Computed values

DFT-r2SCAN predicts that NiZrHfP (#11) has an electronic density of states at the Fermi level N(E_F) of 0.46 per eV per atom. DFT-r2SCAN gives ZnCu2La8 (#12) an electronic density of states at the Fermi level N(E_F) of 0.95 per eV per atom. DFT-r2SCAN predicts that NiCoZr6 (#139) has an electronic density of states at the Fermi level N(E_F) of 0.67 per eV per atom. DFT-r2SCAN predicts that Al7Co2Mn2 (#12) has an electronic density of states at the Fermi level N(E_F) of 0.25 per eV per atom.